Computed values

Formula & Symmetry & Case & Theory & Remark & Substitution energy [eV] \\
\hline
rhombohedral Sr$_{3}$CaIrO$_{6}$ & R$\bar{3}$c & nitrogen at the oxygen position (N$_\text{O}$), 1 in 24 & vdW-DF-cx & doubtful: it includes the strain energy of another functional's geometry & 3.55 \\
hexagonal Y$_{2}$NbIr$_{3}$ & P6$_{3}$/mmc & scandium at the niobium position (Sc$_\text{Nb}$), 1 in 6 & HSE06 hybrid DFT & - & -0.45 \\
rhombohedral Ta$_{4}$TiC$_{5}$ & R$\bar{3}$m & boron at the carbon position (B$_\text{C}$) (site 2 of 3), 1 in 20 & PET-MAD-S 1.6 (machine-learned potential) & - & -0.08 \\
tetragonal Al$_{3}$B$_{2}$As$_{5}$ & I$\bar{4}$m2 & gallium at the boron position (Ga$_\text{B}$), 1 in 10 & r2SCAN+SOC & doubtful: it includes the strain energy of another functional's geometry & -1.49 \\
B3 beryllium telluride & - & bromine at the tellurium position (Br$_\text{Te}$), 1 in 27 & mBEEF & doubtful: it includes the strain energy of another functional's geometry & 1.89 \\
hcp Co & P63/mmc & Ge substituting for Co, 1 in 36 & DFT (PBEsol) & - & -0.58 \\
hexagonal PtCuZn$_{3}$Sn$_{2}$ & P6$_{3}$/mmc & lead at the tin position (Pb$_\text{Sn}$), 1 in 12 & r2SCAN meta-GGA & - & 0.54 \\
hexagonal SrTa$_{4}$O$_{11}$ & P6$_{3}$22 & antimony at the tantalum position (Sb$_\text{Ta}$) (site 1 of 2), 1 in 8 & r2SCAN meta-GGA & doubtful & 5.55 \\